[PBEsol] IrMn [P4/mmm], +2.4% shear strain between [110] and [001]: net magnetization = 0.00 μB/atom
[HSE06] MoTa2W5 [Pm]: V/N = 16.2 Å^3/atom
[HSE06] alpha-Ti: density of electronic states g(E) within roughly 0.2 eV on either side of the Fermi level = 0.512 states/eV per atom, average v_F = 4.843 10⁵ m/s
[RS-DDH] C6H6Se4 [P21]: calculated direct gap E_g,dir = 2.308 eV